First-principles data

At the r²SCAN+SOC level, a (0 1 0)-oriented Ag6La5Sr surface in No. 65 (8.0 Å film) (remark: doubtful: it includes the strain energy of another functional's geometry) shows a surface energy of 0.85 J m-2.

According to DFT (PBEsol), a (11-20)-oriented HgCaO2 surface in No. 166 (7.1 Å film) has a surface energy of 0.59 J m-2.

At the HSE06 hybrid DFT level, a (1 0 0)-oriented Zn2RuY surface in No. 139 (6.0 Å film) (remark: doubtful: it includes the strain energy of another functional's geometry) shows a surface energy of 1.57 J m-2.

At the DFT (PBEsol) level, a (1 1 0)-oriented Al2CoIr surface in No. 123 (4.1 Å film) shows a surface energy of 2.46 J m-2.

At the AM05 level, a (11-20)-oriented CuNiSr2P2 surface in No. 187 (5.9 Å film) (remark: doubtful: it includes the strain energy of another functional's geometry) shows a surface energy of 1.19 J m-2.

At the WC level, a (1 0 0)-oriented AlIn4N5 surface in No. 119 (6.9 Å film) (remark: doubtful: it includes the strain energy of another functional's geometry) shows a surface energy of 1.55 J m-2.

According to HSE12s, a (1 0 0)-oriented IrB2 surface in No. 59 (7.8 Å film) (remark: doubtful: it includes the strain energy of another functional's geometry) has a surface energy of 2.03 J m-2.

At the HSE06 hybrid DFT level, the (101) surface of Ti4WGe3 in I4/mcm (11.3 Å film) (remark: doubtful: it includes the strain energy of another functional's geometry) shows a surface energy of 2.07 J m-2.